GeSi$_6$C in R3m, (11$\bar{2}$0) surface plane, 9.2 Å slab by MS-PBEl => density of states within about 0.2 eV of the Fermi level 0.214 states/eV per atom
CaMn$_4$Ge$_6$ in I$\bar{4}$2m, (001) surface plane, 13.1 Å slab by HSEsol => density of states within about 0.2 eV of the Fermi level 0.408 states/eV per atom, spin polarisation near the Fermi level -33.20 %, largest spin moment on one atom 3.435 μB
PtAg in Pmmn, (010) surface plane, 7.1 Å slab by HSEsol+SOC => density of states within about 0.2 eV of the Fermi level 0.447 states/eV per atom
Ni$_4$CuAl$_3$ in P4/mmm, (110) surface plane, 4.1 Å slab by HSE06 hybrid DFT (remark: doubtful) => density of states within about 0.2 eV of the Fermi level 0.357 states/eV per atom
NbV$_2$W$_3$Mo$_6$ in Cmmm, (010) surface plane, 9.4 Å slab by DFT (PBEsol) => density of states within about 0.2 eV of the Fermi level 0.998 states/eV per atom
Ag4SnSb in P4/mmm by r2SCAN+D3(BJ) => density of states within about 0.2 eV of the Fermi level 0.341 states/eV per atom
InSb-IV in Cmcm, (110) surface plane, 4.3 Å slab by DFT-LDA (remark: doubtful: the cells may differ in a second way, such as a distortion that only some of them made, so their differences needn't come from the stated change) => density of states within about 0.2 eV of the Fermi level 0.551 states/eV per atom
LaRhAsO in P4/nmm by DFT-LDA => density of states within about 0.2 eV of the Fermi level 0.581 states/eV per atom
CaGe2, (11-20) film, about 10 Å thick by r2SCAN meta-GGA => density of states within about 0.2 eV of the Fermi level 0.537 states/eV per atom
Cr$_2$FeAl in F$\bar{4}$3m by DFT (PBEsol) (remark: doubtful) => density of states within about 0.2 eV of the Fermi level 0.745 states/eV per atom, mean Fermi velocity 2.217 10⁵ m/s, spin polarisation near the Fermi level -72.68 %, shear modulus (Hill average) 108.0 GPa, Young's modulus (Hill average) 276.8 GPa, elastic constant C11 329.6 GPa
Ca$_3$Zn$_2$Si$_4$ in C2/m, (010) surface plane, 6.1 Å slab by SOGGA (remark: doubtful: the cell's symmetry or starting geometry may have kept it from a lower structure) => density of states within about 0.2 eV of the Fermi level 0.427 states/eV per atom
Na$_2$TcI$_6$ in R$\bar{3}$, nanosheet, 1 layer thick by vdW-DF3-opt1 => density of states within about 0.2 eV of the Fermi level 1.466 states/eV per atom
Ti$_2$Co$_3$Al$_2$ in R3m by DFT (PBEsol) => density of states within about 0.2 eV of the Fermi level 1.023 states/eV per atom, largest spin moment on one atom 0.718 μB
V$_6$Ga$_2$C in I4/mmm, (101) surface plane, 4.4 Å slab by r2SCAN meta-GGA => density of states within about 0.2 eV of the Fermi level 1.227 states/eV per atom
Pt$_2$Pd$_5$ in C2/m by DFT (PBEsol) => density of states within about 0.2 eV of the Fermi level 1.941 states/eV per atom, shear modulus (Hill average) 61.11 GPa, Young's modulus (Hill average) 168.3 GPa, Poisson's ratio (Hill average) 0.377, longitudinal speed of sound in a polycrystal 4.559 km/s, transverse speed of sound in a polycrystal 2.023 km/s
SrCd$_2$Ge$_2$ in I4/mmm by DFT (PBEsol) => density of states within about 0.2 eV of the Fermi level 0.408 states/eV per atom
Co2Ge3 in C2/c, (010) surface, 9.9 Å film by DFT-LDA => density of states within about 0.2 eV of the Fermi level 0.475 states/eV per atom
InSn5, (010) film, about 14 Å thick ({110} on the underlying tetragonal axes) by AM05 => density of states within about 0.2 eV of the Fermi level 0.478 states/eV per atom
AgAl$_4$ in I4/mmm, (101) surface plane, 8.5 Å slab by DFT (PBEsol) (remark: doubtful) => density of states within about 0.2 eV of the Fermi level 0.382 states/eV per atom
CdSn$_4$Te$_5$ in I4/m, (100) surface plane, 4.9 Å slab by MS1 => density of states within about 0.2 eV of the Fermi level 0.324 states/eV per atom
Ag$_5$Al$_4$ in I4/mmm, (100) surface plane, 8.7 Å slab by vdW-DF-cx => density of states within about 0.2 eV of the Fermi level 0.337 states/eV per atom
rock-salt GaTe in Fm$\bar{3}$m, (110) surface plane, 4.1 Å slab by DFT (PBEsol) => density of states within about 0.2 eV of the Fermi level 0.398 states/eV per atom
CaLa$_2$O$_2$, film with its surfaces parallel to the (101) planes, approximately 12 Å thick, indexed in the unit cell of the ordered structure by r2SCAN meta-GGA => density of states within about 0.2 eV of the Fermi level 0.865 states/eV per atom
half-Heusler MgPdSb in F$\bar{4}$3m, (110) surface plane, 6.6 Å slab by rMGGAC => density of states within about 0.2 eV of the Fermi level 0.691 states/eV per atom